DFT results

formula	space group	case	functional	largest shift of a host atom [Å]
WSTe	P-3m1	neutral Li in an interstitial position, biaxially strained by -2.25% in the (0001) plane (ordered-cell indices), supercell of 24 atoms	PBE+D3(BJ)	0.063